Simulation summary

dilithium cyanamide (space group I4/mmm), (100)-oriented surface, 5.5-Å-thick slab
functional: DFT (PBEsol)
surface energy γ: 0.4 J m-2

PbCd3Se2Te2 (space group Amm2), (010)-oriented surface, 5.0-Å-thick slab
functional: DFT (PBEsol)
surface energy γ: 0.3 J m-2

Y2RhCoC (space group P4/mmm), neutral Co-site vacancy, 30 atoms per supercell, pure elements as reference
functional: r2SCAN+rVV10
defect formation energy: 2.9 eV

NbMoB2 (space group Amm2), substitutional vanadium impurity at the Nb site, site fraction 1/7
functional: DFT (PBEsol)
substitution energy E_sub: 0.1 eV

VMoN2 (space group P-6m2), (11-20)-oriented surface, 8.4-Å-thick slab
functional: r2SCAN+D3(BJ)-ATM
vacuum work function: 4.4 eV

Rh7In (space group Fm-3m)
functional: r2SCAN+rVV10
mean density of states in a window of roughly ±0.4 eV centred on E_F: 1.004 states/eV per atom

VWGeSi3 (space group P4mm)
functional: r2SCAN meta-GGA
mean density of states in a window of roughly ±0.4 eV centred on E_F: 0.301 states/eV per atom

NbMo6 (space group R-3m), (0001)-oriented surface, 19.1-Å-thick slab
functional: TASK
vacuum work function: 3.6 eV